{"formula": "LiFeHfZrO6", "sg": "R3", "xc": "PET-OMat-S (machine-learned potential)", "volume [Å³ per atom]": 11.7}
{"formula": "In2PdNiZr2Mg2", "sg": "No. 115", "xc": "DFT-r2SCAN", "volume [Å³ per atom]": 18.8}